GGA-PBE gives the (11$\bar{2}$0) face of ordered In$_{0.25}$Ga$_{0.25}$Al$_{0.5}$P [R3m] (9.8 Å film) an ionization potential (IP) of 5.48 eV.